Computed values

Calculations on V$_5$Hf (P$\bar{3}$m1) with DFT-PBEsol yield a wavenumber of the lowest-lying optical phonon at the Brillouin zone centre (negative if imaginary) of 98.76 1/cm.
With DFT-PBEsol, we obtain for AlInNi$_2$Pt$_2$Ti$_2$ (P$\bar{4}$m2) (+0.5% uniaxial strain along [001]) a wavenumber of the lowest-lying optical phonon at the Brillouin zone centre (negative if imaginary) of 66.37 1/cm.
Calculations on WH (P6$_3$/mmc) (-3% biaxial strain in the (0001) plane) with MACE-MPA-0 (machine-learned potential) yield a wavenumber of the lowest-lying optical phonon at the Brillouin zone centre (negative if imaginary) of 111.5 1/cm.
Calculations on AgGaGeSe4 (I-4) with PET-OMat-S (machine-learned potential) yield a wavenumber of the lowest-lying optical phonon at the Brillouin zone centre (negative if imaginary) of 45.88 1/cm.
With DFT-PBEsol, we obtain for TiCrC2 (R3m) a wavenumber of the lowest-lying optical phonon at the Brillouin zone centre (negative if imaginary) of 275.0 1/cm.
Calculations on YRh2Ga3 (P6/mmm) with DFT-PBEsol yield a wavenumber of the lowest-lying optical phonon at the Brillouin zone centre (negative if imaginary) of 48.64 1/cm, a phonon-limited basal-plane resistivity at room temperature of 52.61 uOhm cm, a ρ$_c$ (phonon-limited, 300 K) of 20.59 uOhm cm, an electron-phonon coupling constant λ of 0.774 and an electronic mean free path ℓ at room temperature of 5.220 nm.
With DFT-PBEsol, we obtain for Ga3In2S2 (R-3m) a wavenumber of the lowest-lying optical phonon at the Brillouin zone centre (negative if imaginary) of -80.56 1/cm.
Calculations on MgSrCs$_2$I$_2$Br$_4$ (I4/mmm) (on the lattice of Cs2CaMgI2Br4) with DFT-PBEsol yield a wavenumber of the lowest-lying optical phonon at the Brillouin zone centre (negative if imaginary) of -35.08 1/cm, an average high-frequency dielectric constant of 3.474, a n$_∞$ (orientational average) of 1.864 and an optical anisotropy Δn (n$_e$ − n$_o$) of 0.034.
Calculations on GeBiTe$_3$ (R$\bar{3}$) with DFT (LDA) yield a wavenumber of the lowest-lying optical phonon at the Brillouin zone centre (negative if imaginary) of 31.65 1/cm.
Calculations on Zn$_3$Hg$_2$Se$_4$Te (R3m) (+1% biaxial strain in the (0001) plane, other dimensions held) with Stillinger-Weber (force field) yield a wavenumber of the lowest-lying optical phonon at the Brillouin zone centre (negative if imaginary) of 31.01 1/cm.
With SevenNet-l3i5 (machine-learned potential), we obtain for ScAg$_2$CsP$_2$O$_8$ (P$\bar{3}$m1) (on the lattice of CsK2ScP2O8) a wavenumber of the lowest-lying optical phonon at the Brillouin zone centre (negative if imaginary) of -129.6 1/cm.
Calculations on Zn$_5$MgS$_2$Te$_4$ (P3m1) (at 6 GPa) with DFT-r2SCAN yield a wavenumber of the lowest-lying optical phonon at the Brillouin zone centre (negative if imaginary) of 23.43 1/cm.
With DFT-r2SCAN, we obtain for MoNbVP$_3$ (R3) (-1.6% biaxial strain in the (0001) plane) a wavenumber of the lowest-lying optical phonon at the Brillouin zone centre (negative if imaginary) of 209.5 1/cm.
Calculations on Nb$_2$WC$_3$ (Amm2) with DFT-PBEsol yield a wavenumber of the lowest-lying optical phonon at the Brillouin zone centre (negative if imaginary) of 130.8 1/cm, an electron-phonon coupling constant λ of 0.850 and an electronic mean free path ℓ at room temperature of 2.563 nm.
Calculations on Zr$_2$GeAsTe$_2$ (P$\bar{4}$m2) with r²SCAN+D3(BJ) yield a wavenumber of the lowest-lying optical phonon at the Brillouin zone centre (negative if imaginary) of 95.65 1/cm.
Calculations on Ag$_3$AuNi$_2$ (P4/mmm) with HISS (remark: doubtful) yield a wavenumber of the lowest-lying optical phonon at the Brillouin zone centre (negative if imaginary) of 49.38 1/cm.